CCSD(T)//ωB97X-D3(BJ) gives gaseous CaI (name: calcium monoiodide) (remark: not checked against measurements; probably a little low, as the bonds to iodine come out too short) a vertical electron affinity of 1.31 eV and a vertical photodetachment energy of the anion of 1.39 eV.

CCSD(T)//ωB97X-D3(BJ) gives gaseous LaF3 (name: lanthanum trifluoride) (remark: not checked against measurements) a vertical electron affinity of 0.76 eV, an adiabatic EA of 0.86 eV and a vertical photodetachment energy of the anion of 1.06 eV.

B2GP-PLYP-D3(BJ)//ωB97X-D3(BJ) predicts that gaseous GeBr3I (name: tribromoiodogermane) (remark: not checked against measurements; probably a little low, as the bonds to iodine come out too short) has a vertical electron affinity of 1.39 eV and a vertical photodetachment energy of the anion of 3.22 eV.

CCSD(T)//ωB97X-D3(BJ) predicts that gaseous VCp (name: (cyclopentadienyl)vanadium) (remark: not checked against measurements) has a vertical electron affinity of 0.40 eV.

CCSD(T)//ωB97X-D3(BJ) predicts that gaseous FeOCl2 (name: dichlorooxoiron) (remark: not checked against measurements; spin-contaminated) has a vertical electron affinity of 3.47 eV.

r²SCAN-D4//ωB97X-D3(BJ) gives gaseous S2F10 (name: disulfur decafluoride) (remark: not checked against measurements) a vertical electron affinity of 1.27 eV and a vertical photodetachment energy of the anion of 4.49 eV.

ωB97M-V//ωB97X-D3(BJ) gives gaseous CuH(dmap) (name: (1-dimethylamino-2-propoxo)hydridocopper) (remark: not checked against measurements; the double hybrid and the other functionals disagree) a vertical electron affinity of 1.15 eV and a vertical photodetachment energy of the anion of 2.30 eV.

ωB97M-V//ωB97X-D3(BJ) predicts that gaseous LuBr (name: lutetium monobromide) (remark: not checked against measurements; includes a large, rough spin-orbit shift) has a vertical electron affinity of 0.20 eV.